Computed values

[PBEsol] B4P3As [#121], -1% strain applied along the [001] axis: a = 4.593 Å, length of lattice vector c = 9.072 Å, theoretical density = 3.663 g cm⁻³, mean nearest-neighbour distance = 1.965 Å, shortest center-to-vertex distance in the As coordination polyhedron = 2.049 Å, longest As bond length in the first coordination shell = 2.049 Å
[HSE06] Mo3CAs [#63], (001)-plane biaxial strain: +0.5%: calculated band-gap energy = 0.00 eV
[PBEsol] RhCo3Ni2 [Amm2], +2.4% biaxial strain in the (001) plane, other dimensions held: mean nearest-neighbour distance = 2.503 Å, shortest center-to-vertex distance in the Ni coordination polyhedron = 2.487 Å, longest Ni bond length in the first coordination shell = 2.653 Å
[PET-OMat-S (machine-learned potential)] RuPdAs [F-43m]: E_f = -0.19 eV/atom
[HSE06] YZrNO2 [#24], external pressure of 8 GPa: calculated band-gap energy = 3.51 eV
[PET-OMAD-S (machine-learned potential)] Mg2PN3 [Cmc21], -1.2% uniaxial strain along [010]: ΔE vs. the undeformed cell = 0.904 meV/atom, axial stress under uniaxial loading (tensile positive) = -2.038 GPa
[r2SCAN] Cs2TeCl4I2 [#87]: electron effective mass m* = 0.42 m₀
[RPA@r2SCAN] Ti-Mn-Pd compound Ti3Mn2Pd [#123]: E_f = -0.41 eV/atom
[r2SCAN] K5AgO2Se [#123]: E_f = -1.16 eV/atom
[MACE-MPA-0 (machine-learned potential)] EuPd2Si2 [P4/nmm]: cell volume per atom = 18.3 Å3/atom
[PBEsol] Fe-Al-Sn compound Fe14AlSn [#65], +2% biaxial (010) strain at constant perpendicular cell length: magnetization M = 1.94 Bohr magnetons per atom
[rVV10] C9H10P2 [#4]: E_f = 0.03 eV/atom
[HSE06@PBE] GeSi2O6 [#21], (001)-plane biaxial strain: -0.8%: calculated band-gap energy = 6.66 eV
[HSEsol] zinc chromium nickel oxide (Zn5CrNi2O8) [#123]: highest spin moment of any atom = 3.224 μB
[LDA] PbMn2Cl6 [P-31m] (remark: doubtful: it includes the strain energy of another functional's geometry): E_f = -1.09 eV/atom
[SCAN+rVV10] BaInSiF [#129]: cell volume per atom = 23.3 Å3/atom
[SevenNet-0 (machine-learned potential)] CaPdPO6 [#149]: bulk modulus B0 = 112 GPa
[r2SCAN] hexagonal close-packed Ni: calculated band-gap energy = 0.00 eV [observed: Ni (Fm-3m): band gap = 0 eV (a metal, no gap)]
[HSE06] Y-Ru-Cu compound YRu2Cu3 [#191]: bulk modulus B0 = 149 GPa
[HSE06] YSc2InN4 [Cm] (remark: doubtful: it includes the strain energy of another functional's geometry): E_f = -1.43 eV/atom
[TPSS] Cs2TaSBr5 [#107] (remark: doubtful): harmonic mean of the directional hole effective masses = 1.768 m₀
[r2SCAN] NaAu3GeTe4 [P-43m]: theoretical density = 7.028 g cm⁻³, mean nearest-neighbour distance = 2.773 Å, a = 6.564 Å, mean Ge-site bond distance (CN = 4) = 2.717 Å
[PBEsol] Fe-Pt-Co-Ni compound Fe2PtCoNi4 [#123]: cell volume per atom = 11.3 Å3/atom
[PBEsol] SrPbGe2O6 [#225]: cell volume per atom = 11.2 Å3/atom